GaZn4Pt3La2 (space group P-4m2)
functional: r2SCAN meta-GGA
elastic stiffness C11: 135 GPa
elastic stiffness C12: 81.4 GPa
elastic stiffness C13: 101 GPa
elastic stiffness C33: 146 GPa
elastic stiffness C44: 25.4 GPa
elastic stiffness C66: 10.8 GPa

CoC6O2N6H8 (space group C2/m)
functional: HSE06 hybrid DFT
computed minimum direct band gap: 4.20 eV

AuCuBa2N (space group P4/mmm)
functional: r2SCAN+rVV10
average net Bader charge per Ba atom: 1.25 e
average net Bader charge per Cu atom: 0.19 e
average net Bader charge per Au atom: -1.13 e
average net Bader charge per N atom: -1.55 e

GaIr2Mg2 (space group Immm)
functional: r2SCAN meta-GGA
remark: metallic, and in good metals electrons carry most of the heat
bulk/shear modulus ratio: 2.42
longitudinal wave velocity: 4.48 km/s
transverse sound velocity: 2.31 km/s
Debye velocity: 2.59 km/s
T_Debye: 301 K
minimum phonon thermal conductivity: 0.77 W/(m·K)

SnAu6Pd (space group Amm2)
functional: r2SCAN meta-GGA
real part of the relative permittivity at 633 nm: -12
imaginary part of the dielectric function at 633 nm: 15

AlInZnZr (space group Pmmm)
functional: r2SCAN meta-GGA
elastic stiffness C11: 191 GPa
elastic stiffness C12: 54.1 GPa
elastic stiffness C13: 55.8 GPa
elastic stiffness C22: 197 GPa
elastic stiffness C23: 63.4 GPa
elastic stiffness C33: 196 GPa

Mo6W5V (space group Immm)
functional: r2SCAN meta-GGA
real part of the relative permittivity at 633 nm: 0.18
imaginary part of the dielectric function at 633 nm: 25

RhRuCr4 (space group F-43m)
functional: r2SCAN meta-GGA
remark: With all its spins parallel, the crystal lies 0.21 meV per spin above this order in r2SCAN, which is far less than in the model. So its spins don't follow the model, and none of these values can be relied on
Néel temperature: 16 K
mean-field ordering temperature: 45 K
T_CW: -86 K
bandwidth of spin-wave excitations: 193 meV

Tl4Sb2O5 (space group Cm)
functional: r2SCAN shifted to the HSE06 gap
principal refractive index at 589 nm (29° from a): 2.39
real part of the refractive index for E ∥ b at 589 nm: 2.48
RI at 589 nm (35° from the c axis): 2.48

Ca3Mg2Ag4 (space group C2/m)
functional: r2SCAN meta-GGA
density of electronic states at ε_F: 0.51 per eV per atom

PdRa2H6 (space group Cmce)
functional: r2SCAN shifted to the HSE06 gap
lowest photon energy with direct absorption coefficient α_dir ≥ 1 μm⁻¹: 2.88 eV
computed absorption edge offset above E_g: 0.02 eV
lowest photon energy with direct absorption coefficient α_dir ≥ 10 μm⁻¹: 2.97 eV
coefficient of direct absorption for 589 nm light: 0.00 per μm
maximum theoretical PV efficiency for a 0.5-micrometer-thick absorber (direct absorption only): 5.9 %

Ba3P2 (space group Ia-3)
functional: r2SCAN+rVV10
energy separation ΔE to the next valence band: 0.00 eV

Ru3NiAs8 (space group P2/m)
functional: r2SCAN meta-GGA
interband contribution to ε_2 at 0.5 eV: 16
interband contribution to ε_2 at 0.75 eV: 12
interband contribution to ε_2 at 1 eV: 6.7
interband contribution to ε_2 at 1.25 eV: 7.7
interband contribution to ε_2 at 1.5 eV: 11
interband contribution to ε_2 at 2 eV: 13

TbPmK2Se4 (space group P2/m)
functional: r2SCAN+rVV10
closest Tb–Se contact distance: 2.89 Å
closest Pm–Se contact distance: 2.94 Å
closest K–Se contact distance: 3.26 Å

PaEuO4 (space group R-3m)
functional: HSE06 hybrid DFT
computed minimum direct band gap: 3.84 eV

CsPd2S3 (space group R-3m)
functional: r2SCAN+rVV10
conduction-band effective mass: 0.51 m_e

Zn5Au4Y2 (space group Fmmm)
functional: r2SCAN meta-GGA
optical absorption per unit volume of a small spherical particle in water between 400 and 700 nm: 19 μm²/μm³
optical absorption per unit volume of a small spherical particle in water between 700 and 1350 nm: 4.3 μm²/μm³

AgNi2F6 (space group P42/mnm)
functional: HSE06 hybrid DFT
largest sphere-integrated Ni moment magnitude: 1.74 Bohr magnetons
largest sphere-integrated Ag moment magnitude: 0.63 Bohr magnetons

Mo3Hf2Si (space group P6_3/mmc)
functional: r2SCAN meta-GGA
Hf 5d PDOS at E_F (states/eV/Hf atom): 0.74
Mo 4d PDOS at E_F (states/eV/Mo atom): 0.60
Si 3p PDOS at E_F (states/eV/Si atom): 0.21

Sn2GeTe3 (space group Immm)
functional: r2SCAN+rVV10
Bader volume averaged over Sn sites: 25.2 Å³
Bader volume averaged over Ge sites: 21.4 Å³
Bader volume averaged over Te sites: 35.9 Å³

Ni9MnV2 (space group P4/mmm)
functional: r2SCAN with spin–orbit coupling
magnetization due to electron spin: 0.47 T

Co2Hf7As2 (space group Imm2)
functional: r2SCAN meta-GGA
average net Bader charge per Hf atom: 1.18 e
average net Bader charge per Co atom: -2.32 e
average net Bader charge per As atom: -1.80 e

Nd2Tl (space group P63/mmc)
functional: r2SCAN meta-GGA
interband contribution to ε_2 at 0.5 eV: 34
interband contribution to ε_2 at 0.75 eV: 34
interband contribution to ε_2 at 1 eV: 27
interband contribution to ε_2 at 1.25 eV: 28
interband contribution to ε_2 at 1.5 eV: 22
interband contribution to ε_2 at 2 eV: 17

HfNbRu2 (space group Pmma)
functional: r2SCAN meta-GGA
plasma frequency: 4.17 eV
RMS Fermi velocity: 3.90 ×10⁵ m/s
ρ_0λ product: 12.5 ×10⁻¹⁶ Ω m²
minimum plasma frequency: 2.56 eV
largest principal value of ω_p: 4.84 eV
ρλ product along the best axis: 9.05 ×10⁻¹⁶ Ω m²